{"compound": "LaTiSbO6", "space_group": "P312, No. 149", "method": "r²SCAN", "computed energy gap [eV]": 3.45}
{"compound": "Mn2Cu5GaAs2", "space_group": "I4/mmm, No. 139", "method": "r2SCAN+rVV10", "ΔHf [eV per atom]": -0.20}
{"compound": "KPdI3", "space_group": "P2/m, No. 10", "method": "r²SCAN", "ΔHf [eV per atom]": -0.81}
{"compound": "BaIn2", "space_group": "P6/mmm, No. 191", "method": "r²SCAN", "cell volume per atom [Å³ per atom]": 36.3}
{"compound": "TaW2GeC", "space_group": "Cmcm, No. 63", "method": "r²SCAN", "crystallographic density Dx [g/cm^3]": 15.26, "energy relative to the most stable decomposition products [meV atom⁻¹]": 232, "cohesive energy [eV per atom]": 7.12, "DOS at EF [per eV per atom]": 0.55}
{"compound": "Y2Pt3Ge3Si2", "space_group": "C2, No. 5", "method": "r²SCAN", "crystallographic density Dx [g/cm^3]": 9.60, "energy relative to the most stable decomposition products [meV atom⁻¹]": 67, "cohesive energy [eV per atom]": 5.52, "DOS at EF [per eV per atom]": 0.25}
{"compound": "SnVF5", "space_group": "Ima2, No. 46", "method": "r2SCAN+U", "crystallographic density Dx [g/cm^3]": 3.00, "energy relative to the most stable decomposition products [meV atom⁻¹]": 40}
{"compound": "LiRhSe2", "space_group": "R3m, No. 160", "method": "r²SCAN", "net magnetic moment μ [μB/atom]": 0.00}